{"formula": "CdYbBaP2", "sg": "Cmc21", "xc": "r2SCAN+rVV10", "reflectance at a wavelength of 450 nm [%]": 38, "reflectance at a wavelength of 550 nm [%]": 34, "reflectance at a wavelength of 633 nm [%]": 31, "reflectance at a wavelength of 650 nm [%]": 30}
{"formula": "RuMgB", "sg": "Cmcm", "xc": "DFT-r2SCAN", "reflectance at a wavelength of 450 nm [%]": 39, "reflectance at a wavelength of 550 nm [%]": 36, "reflectance at a wavelength of 633 nm [%]": 33, "reflectance at a wavelength of 650 nm [%]": 33}